formula & symmetry & method & calculated widest band gap in the vicinity of the Fermi level [eV] & calculated occupied-unoccupied gap [eV] \\
\hline
ZnAl6SnN8 & P-42m & GW (G₀W₀@HSE06) & 3.917 & 3.917 \\